Computed values

Task: estimate the bond-order (force field) result for zinc-blende CdTe [F-43m] (+1.5% biaxial strain in the (001) plane).
Answer: strain energy per atom 2.249 meV atom⁻¹ and average in-plane stress (tensile positive) 0.699 GPa